Calculated properties

| compound | symmetry | system | method | remark | result |
|---|---|---|---|---|---|
| Cs1 Cu4 P3 | R3̄m, rhombohedral | - | PBEsol | - | electronic DOS in a window of about ±0.2 eV centered on the Fermi energy 0.454 states/eV per atom; modulus of rigidity (Hill average) 29.45 GPa; Hill Young's modulus EH 77.43 GPa; stiffness matrix element C11 112.5 GPa; stiffness matrix element C12 59.30 GPa; stiffness matrix element C13 37.55 GPa |
| Ag2 La1 Li4 | I4/mmm, tetragonal | - | vdW-DF-C09 | - | electronic DOS in a window of about ±0.2 eV centered on the Fermi energy 0.594 states/eV per atom |
| In3BN2P2 | P3m1 | - | r2SCAN | - | electronic DOS in a window of about ±0.2 eV centered on the Fermi energy 0.088 states/eV per atom |
| TiCo5 | P-62m | - | r2SCAN | doubtful | electronic DOS in a window of about ±0.2 eV centered on the Fermi energy 0.910 states/eV per atom; spin polarization near the Fermi level -57.81 %; largest single-site spin moment (m_max) 1.549 μ_B |
| Ga1 Nb1 Pd1 | P6₃/mmc, hexagonal | - | r2SCAN | - | electronic DOS in a window of about ±0.2 eV centered on the Fermi energy 0.554 states/eV per atom; Drude ħω_p (rms average over x, y and z) 5.102 eV; ħω_p,ab 3.506 eV; Drude ħω_p (c-axis component) 7.316 eV; ρ0λ averaged over transport directions 10.30 10⁻¹⁶ Ω m²; in-plane ρλ product 18.56 10⁻¹⁶ Ω m² |
| Nb2 Pt1 S4 Se2 | P3m1, trigonal | - | rVV10 | - | electronic DOS in a window of about ±0.2 eV centered on the Fermi energy 0.534 states/eV per atom; modulus of rigidity (Hill average) 26.38 GPa; Hill Young's modulus EH 66.28 GPa; stiffness matrix element C11 134.9 GPa; stiffness matrix element C12 36.58 GPa; stiffness matrix element C13 19.73 GPa |
| B1 C1 Sc4 | P2/m, monoclinic | in the Sc₄CN lattice | r2SCAN | - | electronic DOS in a window of about ±0.2 eV centered on the Fermi energy 0.829 states/eV per atom; Drude ħω_p (rms average over x, y and z) 2.719 eV; ρ0λ averaged over transport directions 16.19 10⁻¹⁶ Ω m² |
| NiAs-type PtSn | - | +1.6% (112̄0) biaxial strain | revTPSS | - | electronic DOS in a window of about ±0.2 eV centered on the Fermi energy 0.375 states/eV per atom; mean carrier speed at the Fermi energy 9.553 10⁵ m/s; strain energy 5.130 meV per atom; average in-plane stress (tensile positive) 2.627 GPa |
| PtNiSe4 | P2/m | - | vdW-DF-cx | - | electronic DOS in a window of about ±0.2 eV centered on the Fermi energy 0.459 states/eV per atom |
| Mn1 Nb5 | Cmmm, orthorhombic | - | HSE06 | - | electronic DOS in a window of about ±0.2 eV centered on the Fermi energy 0.767 states/eV per atom; modulus of rigidity (Hill average) 41.34 GPa; Hill Young's modulus EH 115.6 GPa; polycrystalline Poisson's ratio ν (Hill average) 0.398; longitudinal sound velocity vl (polycrystalline) 5.313 km s⁻¹; speed of sound (shear waves, polycrystal) 2.187 km s⁻¹ |
| As5 P3 | P3m1, trigonal | - | r2SCAN+D3(BJ) | - | electronic DOS in a window of about ±0.2 eV centered on the Fermi energy 0.117 states/eV per atom |
| Sb1 Sc1 Se1 | P4/nmm, tetragonal | ε_[001] = +3%, uniaxial | PBEsol | - | electronic DOS in a window of about ±0.2 eV centered on the Fermi energy 0.403 states/eV per atom; strain energy 6.775 meV per atom; uniaxial tensile stress (negative in compression) 2.947 GPa |
| Pd1 Si1 Ta1 | P6̄2m, hexagonal | - | HSE06 | - | electronic DOS in a window of about ±0.2 eV centered on the Fermi energy 0.634 states/eV per atom |
| ordered NiTe₀.₂₅S₀.₇₅ | Pm, monoclinic | ε_[100] = +0.75%, uniaxial | HSE06 | - | electronic DOS in a window of about ±0.2 eV centered on the Fermi energy 0.493 states/eV per atom |
| NbTi3C4 | Pmmm | - | SCAN | - | electronic DOS in a window of about ±0.2 eV centered on the Fermi energy 0.226 states/eV per atom |
| LaPdGeP | P4/nmm | - | r2SCAN+D3(BJ)-ATM | - | electronic DOS in a window of about ±0.2 eV centered on the Fermi energy 0.429 states/eV per atom |
| Al1 Ni1 Pt1 Ti1 | F4̄3m, cubic | pressurized to 8 GPa | HSE06 | - | electronic DOS in a window of about ±0.2 eV centered on the Fermi energy 0.555 states/eV per atom; mean carrier speed at the Fermi energy 4.227 10⁵ m/s |
| Al2 C1 V6 | Immm, orthorhombic | - | LDA | - | electronic DOS in a window of about ±0.2 eV centered on the Fermi energy 0.707 states/eV per atom |
| Ba2 Ge4 Ni2 Sb1 Sn1 | Amm2, orthorhombic | - | r2SCAN+rVV10 | - | electronic DOS in a window of about ±0.2 eV centered on the Fermi energy 0.350 states/eV per atom |
| Cd1 Pd2 Ti1 | P4/mmm, tetragonal | - | optB86b-vdW | - | electronic DOS in a window of about ±0.2 eV centered on the Fermi energy 0.848 states/eV per atom; mean carrier speed at the Fermi energy 3.097 10⁵ m/s |
| Mo4Ru3Al | P4/mmm | on the lattice of Ta4Ru3Al | PBEsol | - | electronic DOS in a window of about ±0.2 eV centered on the Fermi energy 1.066 states/eV per atom |
| MgTi4InN2 | P-6m2 | - | HSE06 | - | electronic DOS in a window of about ±0.2 eV centered on the Fermi energy 0.397 states/eV per atom |
| Ru1 Ti1 V2 | F4̄3m, cubic | - | r2SCAN | - | electronic DOS in a window of about ±0.2 eV centered on the Fermi energy 1.137 states/eV per atom; mean carrier speed at the Fermi energy 3.772 10⁵ m/s; Drude ħω_p (rms average over x, y and z) 6.288 eV; ρ0λ averaged over transport directions 5.902 10⁻¹⁶ Ω m² |
| Y2NiZnSi2 | Pmm2 | at 2.5 GPa | r2SCAN+rVV10 | - | electronic DOS in a window of about ±0.2 eV centered on the Fermi energy 0.536 states/eV per atom |